| crystal | system | method | remark | average effective coordination number of Ba | mean Ba bond distance [Å] | avg. Ba partial charge (Bader) [e] | minimum distance between Ba and the oxygen vacancy [Å] | change in bond vectors far from the dopant atoms (mean) [Å] |
|---|---|---|---|---|---|---|---|---|
| a free-standing (001) film of 6 cation layers cut from polar orthorhombic (Pca21) HfO2 | polar axis c, 1×2 cell, with 2 × (OH⁻ added on the positive face and H⁺ added on the negative face), doped with 1 Ba for Hf and 1 O vacancy per 52 Å² cell, dopants in the outermost cation layer at the polarization's negative face | r²SCAN+rVV10 | not checked against measurements | 6.1 | 2.741 | 1.63 | 2.65 | 0.01 |